We ran PBE+D3 on the neutral V_{La} defect in trigonal LaAl2Ge2 (P-3m1, No. 164) ((0001) biaxial strain ε = -1.5%, 45-atom cell, relative to the pure elements) (remark: doubtful: it includes the strain energy of another functional's geometry) and found that its E_f is 2.7 eV.